Sn$_{6}$P$_{3}$Se$_{4}$S$_{2}$ [C2/m, monoclinic] | r2SCAN+D3(BJ) | density: 5.547 g cm⁻³ | average nearest-neighbor distance: 2.654 Å | a: 6.658 Å | length of lattice vector b: 11.54 Å | lattice parameter β (conventional cell): 103.2 deg | mean distance d$_{avg}$ of the 6 nearest atoms from the Sn site: 2.710 Å
Al$_{4}$InCo [Pm, monoclinic] | PBEsol | density: 4.615 g cm⁻³ | average nearest-neighbor distance: 2.507 Å | a: 5.917 Å | length of lattice vector b: 2.880 Å | c: 5.948 Å | lattice parameter β (conventional cell): 90.40 deg
Sb2CrO2S3 [I4/mmm], spins alternating (110) planes | PBEsol | density: 5.647 g cm⁻³ | average nearest-neighbor distance: 2.279 Å
V$_{2}$FeS$_{6}$ [C2/m, monoclinic] | rev-vdW-DF2 | density: 3.850 g cm⁻³ | average nearest-neighbor distance: 2.266 Å | a: 14.78 Å | length of lattice vector b: 3.167 Å | c: 6.915 Å | lattice parameter β (conventional cell): 111.1 deg
In$_{2}$Ni$_{3}$ [P-3m1, trigonal] | r2SCAN | density: 8.701 g cm⁻³ | average nearest-neighbor distance: 2.502 Å | a: 4.102 Å | c: 5.313 Å | mean radius of the first coordination shell around the nickel site: 2.542 Å
double perovskite MoZnBa$_{2}$O$_{6}$ | HSE06 | density: 6.643 g cm⁻³ | average nearest-neighbor distance: 2.125 Å | a: 8.103 Å | mean distance d$_{avg}$ of the 6 nearest atoms from the Zn site: 2.140 Å [lab value: a = 8.103 Å]
Ti8Ru3Cu5 [P4mm] | r2SCAN | density: 7.251 g cm⁻³ | average nearest-neighbor distance: 2.577 Å | a: 4.421 Å | c: 11.76 Å | mean distance d$_{avg}$ of the 14 nearest atoms from the Ru site: 2.807 Å
Rh$_{3}$Zr$_{2}$Y$_{2}$ [R-3m, rhombohedral] | r2SCAN | density: 7.438 g cm⁻³ | average nearest-neighbor distance: 2.823 Å | a: 4.597 Å | c: 24.49 Å | mean distance d$_{avg}$ of the 7 nearest atoms from the Zr site: 2.799 Å
Sn$_{2}$Ge$_{5}$S$_{7}$ [R-3m, rhombohedral] | r2SCAN | density: 4.678 g cm⁻³ | average nearest-neighbor distance: 2.736 Å | a: 3.887 Å | c: 67.16 Å | mean distance d$_{avg}$ of the 6 nearest atoms from the S site: 2.757 Å
PN2Br5 [P1] | r2SCAN+D3(BJ) | density: 3.062 g cm⁻³ | average nearest-neighbor distance: 2.002 Å | a: 5.875 Å | length of lattice vector b: 6.172 Å | c: 7.518 Å | mean radius of the first coordination shell around the bromine site: 2.327 Å
In$_{2}$V$_{3}$TiB$_{2}$ [P3m1, trigonal] | r2SCAN | density: 6.485 g cm⁻³ | average nearest-neighbor distance: 2.309 Å | a: 3.115 Å | c: 13.77 Å | mean distance d$_{avg}$ of the 6 nearest atoms from the B site: 2.110 Å
CuNaPS$_{4}$ [I-4, tetragonal] | PBEsol | density: 2.598 g cm⁻³ | average nearest-neighbor distance: 2.187 Å | a: 6.428 Å | c: 7.602 Å | mean distance d$_{avg}$ of the 4 nearest atoms from the Na site: 2.747 Å
Hf$_{3}$S$_{3}$Se$_{2}$Te [Cm, monoclinic] | r2SCAN+D3(BJ) | density: 6.868 g cm⁻³ | average nearest-neighbor distance: 2.594 Å | a: 18.74 Å | length of lattice vector b: 3.619 Å | c: 6.896 Å | lattice parameter β (conventional cell): 108.5 deg
Zn3P2O8 [P-1] | r2SCAN | density: 4.409 g cm⁻³ | average nearest-neighbor distance: 1.636 Å | a: 4.938 Å | length of lattice vector b: 5.146 Å | c: 6.500 Å | mean distance d$_{avg}$ of the 4 nearest atoms from the Zn site: 2.016 Å [lab value: Zn3P2O8 (monoclinic): density = 4 g/cm³ (288 K)]
PdTlCsSe$_{2}$ [Imm2, orthorhombic] | HSE06 | density: 6.367 g cm⁻³ | average nearest-neighbor distance: 2.833 Å | a: 3.813 Å | length of lattice vector b: 8.206 Å | c: 10.03 Å | mean distance d$_{avg}$ of the 17 nearest atoms from the Tl site: 4.006 Å
Pd3AgCu4In4 [P3m1] | PBEsol | density: 10.07 g cm⁻³ | average nearest-neighbor distance: 2.646 Å | a: 4.430 Å | c: 11.06 Å | mean radius of the first coordination shell around the palladium site: 2.899 Å